DFT results

LuNi2 Laves phase [Fd-3m] (on the lattice of PuNi2) was studied in AM05, where its calculated VBM–CBM gap equals 0.00 eV. ZrTaSn₂S₈ [P2/m] (cell parameters taken from ZrTaSn₂Se₈) was studied in HSE06+D3(BJ), where its calculated VBM–CBM gap equals 0.00 eV. Within DD-r2SCANH, vacancy-ordered double perovskite Rb₂SeBr₆ [Fm3̄m] (+2.4% [111] uniaxial strain) is found to have a calculated VBM–CBM gap of 3.44 eV. Within HSE06, LiSc₂OsO₆ [P2₁/c] is found to have a calculated VBM–CBM gap of 1.94 eV. Within optB88-vdW, FeRuPt₄Ni₄ [P4mm] is found to have a calculated VBM–CBM gap of 0.00 eV. Within PBEsol+DMFT, MnRu₄Si₃ [I4/mmm] (cell parameters taken from MnRu₄Ge₃) is found to have a calculated VBM–CBM gap of 0.00 eV. SrPdNiGa₅ [Imm2] (+6.75% [100]/[001] shear strain) was studied in vdW-DF-C09, where its calculated VBM–CBM gap equals 0.00 eV. Within HSE06, Ba₂Ag₂ZnO₂S₂ [I4/mmm] is found to have a calculated VBM–CBM gap of 1.84 eV. Co₆NiTa₂V₂ [P3m1] ((0001) biaxial strain, ε_∥ = -4.5%, ε_⊥ = 0) was studied in HSE06, where its calculated VBM–CBM gap equals 0.00 eV. Hf₂IrPtCu₂Al₂ [Pmmm] was studied in PBEsol, where its calculated VBM–CBM gap equals 0.00 eV. Within PBEsol, Y₄Sb₃S [Pmm2] (biaxially strained by +1% in the (100) plane) is found to have a calculated VBM–CBM gap of 0.00 eV. In₃AlP₃As [P3m1] was studied in HSE06, where its calculated VBM–CBM gap equals 1.39 eV. Within HISS, Ga₂B₄N₅Sb [P3m1] is found to have a calculated VBM–CBM gap of 0.00 eV. Within DD-RSH-CAM, Cu₂HPSe₄ [P1] is found to have a calculated VBM–CBM gap of 1.25 eV. RuRhCo4 [C2/m] was studied in r2SCAN, where its calculated VBM–CBM gap equals 0.00 eV. Cr₃Pd [Pm3̄n] was studied in r2SCAN, where its calculated VBM–CBM gap equals 0.00 eV. Cd7BeS6Se2 [P3m1] (+1% biaxial strain in the (11-20) plane) was studied in PBEsol, where its calculated VBM–CBM gap equals 0.56 eV. BaMgAg2Al [I-4m2] (+1% uniaxial strain along [110]) was studied in HSE12, where its calculated VBM–CBM gap equals 0.00 eV. CuAuBi₂Te₆ [Cm] (+0.8% [001] uniaxial strain) was studied in HISS+SOC (remark: doubtful: the gap is so narrow that the bands may be crossed or inverted), where its calculated VBM–CBM gap equals 0.13 eV. BaNbAs₂ [R3̄m] (cell parameters taken from BaNbP₂) was studied in HSE06, where its calculated VBM–CBM gap equals 0.00 eV. Within r2SCAN+SOC, CeGa [R3̄m] is found to have a calculated VBM–CBM gap of 0.00 eV. Within DSH, ZnSnCl6 [R-3] (-1.5% biaxial strain in the (0001) plane) is found to have a calculated VBM–CBM gap of 4.14 eV. Ta₅CoRu₅Pt [Imm2] (+2.25% [010]/[001] shear strain) was studied in HSE06, where its calculated VBM–CBM gap equals 0.00 eV. Within HSE06, PtS [P4₂/m] (biaxially strained by -1% in the (100) plane) is found to have a calculated VBM–CBM gap of 1.23 eV. In the lab, unstrained PtS (P42/mmc) shows an optical gap of 0.8 eV (300 K, direct). PtCu3 [Pm-3m] (-1.5% uniaxial strain along [110]) was studied in r2SCAN, where its calculated VBM–CBM gap equals 0.00 eV. Experiment gives unstrained PtCu3 (ordered L1_2, Pm-3m) a band gap of 0 eV (metallic, no gap). B₇N₃P₃As [Imm2] was studied in HSE06, where its calculated VBM–CBM gap equals 1.13 eV. high-pressure clinoenstatite (MgSiO₃) [C2/c] was studied in r2SCAN, where its calculated VBM–CBM gap equals 5.55 eV. As measured, MgSiO3 (enstatite, Pbca) has a band gap of 8.8 eV (300 K, normal-incidence specular reflectance). C₆H₆BFO₂ [P2₁/c] (biaxially strained by -1% in the (010) plane) was studied in RS-DDH, where its calculated VBM–CBM gap equals 6.52 eV. tetragonal YC2 [I4/mmm] (+1.8% shear strain between [100] and [001]) was studied in r2SCAN, where its calculated VBM–CBM gap equals 0.00 eV. In the lab, unstrained YC2 (CaC2 type (C11a), body-centred tetragonal, I4/mmm) shows a band gap of 0 eV (a metal, no gap). RbCdCl2Br [P4/mmm] (+2% uniaxial strain along [001], other dimensions held) was studied in HSE06, where its calculated VBM–CBM gap equals 2.63 eV. Within PBEsol, In₄Al₂P₅As [P3m1] is found to have a calculated VBM–CBM gap of 0.72 eV. Within HSE12s, CoAl₈ [I4/mmm] is found to have a calculated VBM–CBM gap of 0.00 eV.